tetragonal NdBiSbO4Br in I4/mmm
functional: PBEsol
ρ_calc: 7.635 g/cc
mean nearest-neighbour distance: 2.336 Å
cell parameter a: 5.470 Å
c lattice constant: 18.00 Å
average Br-site bond length (20 nearest neighbors): 3.573 Å

C14H4O12 in P-1
functional: r²SCAN+D3(BJ)
ρ_calc: 1.974 g/cc
mean nearest-neighbour distance: 1.272 Å
cell parameter a: 5.053 Å
unit cell dimension b: 6.353 Å
c lattice constant: 10.28 Å
average O-site bond length (2 nearest neighbors): 1.382 Å

MnFe3N4 in Pmm2
functional: r2SCAN
ρ_calc: 6.178 g/cc
mean nearest-neighbour distance: 1.809 Å

orthorhombic TiIr in Pmma
functional: r2SCAN
ρ_calc: 13.39 g/cc
mean nearest-neighbour distance: 2.636 Å
cell parameter a: 13.42 Å
unit cell dimension b: 2.941 Å
c lattice constant: 4.525 Å
average Ti-site bond length (12 nearest neighbors): 2.794 Å

monoclinic Hg4Sn4S2Te5Se in P2/m
functional: r2SCAN
ρ_calc: 7.766 g/cc
mean nearest-neighbour distance: 2.965 Å
cell parameter a: 7.390 Å
unit cell dimension b: 4.284 Å
c lattice constant: 14.14 Å
cell angle beta (conventional cell): 100.5 degrees

triclinic CaTiSiGeO7 in P1
functional: HSE06
ρ_calc: 3.801 g/cc
mean nearest-neighbour distance: 1.748 Å
cell parameter a: 4.691 Å
unit cell dimension b: 5.392 Å
c lattice constant: 5.409 Å
average Ti-site bond length (6 nearest neighbors): 1.969 Å

monoclinic CoFe in C2/m
functional: PBEsol
ρ_calc: 9.678 g/cc
mean nearest-neighbour distance: 2.376 Å
cell parameter a: 8.784 Å
unit cell dimension b: 2.426 Å
c lattice constant: 4.204 Å
cell angle beta (conventional cell): 118.4 degrees
experiment: CoFe (wairauite, Pm-3m): density 8.2 g/cm³

orthorhombic ReZrSe4 in Cmmm
functional: r2SCAN
ρ_calc: 6.835 g/cc
mean nearest-neighbour distance: 2.535 Å
cell parameter a: 8.785 Å
unit cell dimension b: 8.816 Å
c lattice constant: 3.723 Å
average Zr-site bond length (6 nearest neighbors): 2.662 Å

monoclinic CoNi2Ag3Pt6 in Pm
functional: PBEsol
ρ_calc: 15.96 g/cc
mean nearest-neighbour distance: 2.580 Å
cell parameter a: 7.512 Å
unit cell dimension b: 2.723 Å
c lattice constant: 9.041 Å
cell angle beta (conventional cell): 110.0 degrees

orthorhombic AuLi2 in Immm
functional: r2SCAN
ρ_calc: 7.801 g/cc

monoclinic SnPd2SbBi2 in Cm
functional: PBEsol
ρ_calc: 9.946 g/cc
mean nearest-neighbour distance: 2.803 Å
cell parameter a: 8.100 Å
unit cell dimension b: 4.633 Å
c lattice constant: 8.186 Å
cell angle beta (conventional cell): 108.7 degrees

orthorhombic Rh5Al3 in Cmmm
functional: r2SCAN
ρ_calc: 9.135 g/cc
mean nearest-neighbour distance: 2.563 Å
cell parameter a: 6.380 Å
unit cell dimension b: 8.291 Å
c lattice constant: 4.092 Å
average Rh-site bond length (first coordination sphere): 2.715 Å

trigonal CGe14Si in P3m1
functional: r2SCAN
ρ_calc: 5.150 g/cc
mean nearest-neighbour distance: 2.360 Å
cell parameter a: 3.911 Å
c lattice constant: 25.73 Å
average C-site bond length (4 nearest neighbors): 2.250 Å

orthorhombic Cu2Ga4AsPSe4 in C222
functional: r2SCAN
ρ_calc: 5.273 g/cc
mean nearest-neighbour distance: 2.388 Å
cell parameter a: 5.558 Å
unit cell dimension b: 16.87 Å
c lattice constant: 5.560 Å
average Ga-site bond length (4 nearest neighbors): 2.426 Å

trigonal In2SnSTe2 in P3m1
functional: r2SCAN
ρ_calc: 6.128 g/cc
mean nearest-neighbour distance: 2.963 Å
cell parameter a: 4.328 Å
c lattice constant: 10.62 Å
average Sn-site bond length (6 nearest neighbors): 3.049 Å

orthorhombic LaZnAg3Si2 in Amm2
functional: PBEsol
ρ_calc: 7.688 g/cc
mean nearest-neighbour distance: 2.586 Å
cell parameter a: 4.172 Å
unit cell dimension b: 4.221 Å
c lattice constant: 14.33 Å
average Zn-site bond length (2 nearest neighbors): 2.567 Å